{"formula": "SrCa₂ZnN", "sg": "Pmmm", "case": "K substituting for Sr (K_Sr), 1/6 substitution", "xc": "optB88-vdW", "D(E) averaged from about 0.4 eV below to about 0.4 eV above E_F [states/eV per atom]": 0.692}
{"formula": "Ta3Al", "sg": "Cmcm", "case": "(010) surface, 14.2 Å film", "xc": "r2SCAN", "workfunction [eV]": 4.50}